- monoclinic HfO2 in P21/c, Sr on Hf's site next to interstitial Cu, charge 0, spin 1/2, about C1 symmetry, nucleus: O with 1 Cu at 1.92 Å and 3 Hf at 2.13 to 2.20 Å, 1.92 Å from the atom with the most spin: DD-PBE0 on HSE06 geometries isotropic hyperfine parameter a for ¹⁷O -33.4 MHz, anisotropic part b of the ¹⁷O hyperfine interaction (A∥ = a_iso + 2b) -17.4 MHz, nuclear quadrupole coupling constant of ¹⁷O -3.12 MHz, site spin magnetisation (Voronoi-cell integration) 0.095 electrons